Computed values

Crystal & Case & Method & Remark & Result \\
\hline
neutral Mg atom interacting with a neutral Zr atom in vacuum & zero of energy at infinitely separated atoms, lowest electronic state obtained & scalar-relativistic PBE0 & not checked against measurements & interatomic potential energy U(r) at r = 1.1 Å 66.56 eV; interatomic potential energy U(r) at r = 1.2 Å 45.32 eV; interatomic potential energy U(r) at r = 1.3 Å 30.95 eV; interatomic potential energy U(r) at r = 1.4 Å 21.38 eV; interatomic potential energy U(r) at r = 1.5 Å 14.98 eV; interatomic potential energy U(r) at r = 1.6 Å 10.54 eV \\
gas-phase dissociative ionization e⁻ + GaMe(NHtBu) → GaMe + NHtBu⁺ (rearranged) + 2 e⁻ & - & r2SCAN-D4//ωB97X-D3(BJ) & not checked against measurements & thermodynamic threshold (T = 0 K) 6.95 eV \\
the fcc Cu(111) / 3 Cl atoms per nm² / fcc Cu(111) junction & listed from the bottom up, close-packed rows parallel, the two leads aligned & r2SCAN meta-GGA & an idealized interface & mean Bader partial charge of Cl in the interlayer -0.59 e; nearest-neighbor Cl-Cu distance (shortest) 2.34 angstrom \\
c-diindium trioxide & $\mathrm{Fe_{i}}$, q = +3, S = 5/2, without phonon–carrier scattering, n$_{def}$ = 1×10²⁰ cm⁻³ & HSE06 (partly with r2SCAN force constants) + T-matrix and Boltzmann transport & the same calculation in r2SCAN missed its lab check on dopants that give free carriers; the defect's scattering is probably a little low; leaves out scattering by the defect's spin or reorientation & relative reduction in κ$_{ph}$ (300 K) 46 %; thermal resistivity increment ΔW (300 K) 67 m K/kW \\
initially bare TiN(100), after adsorbing 8.4 O per nm² & 0.71 nm² cell & r2SCAN+rVV10 & a rebuilt layer, which a real surface needn't reach; the slab may be too thin & q_Ti from Bader analysis before modification, averaged over surface Ti that will bond to 2 added O 1.84 e; post-modification mean Bader charge of surface Ti bound to 2 added O 2.17 e; initial mean bond distance to back-bonded N neighbors, intact bonds, for surface Ti that takes up 2 added O 2.118 angstrom; average length of the unbroken Ti–N back bonds after surface modification, for surface Ti atoms with 2 added O attached 1.936 angstrom \\
interstitial F at the coincidence interface of C54 TiSi2(001) with Si-terminated 3C-SiC(111) & one solute atom per 0.59 nm², matched at 3:7 surface cells, rotated by 10.7°, SiC strained by 1.6% and 1%, with a the shortest axis and c the longest & DFT (PBEsol) & the same calculation in r2SCAN missed its lab check; an idealized interface, with no sites tried inside the SiC; includes a transfer of charge that parted faces wouldn't have & ΔW$_{sep}$ per solute atom (Rice-Wang), solute on the SiC fracture surface, negative for embrittlement -3.72 eV \\
Cl/c-TaN(100) (cubic phase) with 7.8 Cl atoms nm⁻² adsorbed on the originally clean surface & simulation cell with a 0.77 nm² cross-section parallel to the surface & rev-vdW-DF2//r2SCAN+rVV10 & r2SCAN+rVV10's magnetism here may be an artefact; the starting surface has a lower form & WF 6.01 eV; work function shift with respect to the unmodified surface 2.49 eV \\
gaseous InEtCl & name: chloro(ethyl)indium & CCSD(T)//ωB97X-D3(BJ) & not checked against measurements & vertical ionization energy 7.72 eV; IP_ad 6.86 eV; vertical EA 1.69 eV; adiabatic electron affinity (AEA) 2.09 eV; vertical detachment energy of the anion 2.32 eV \\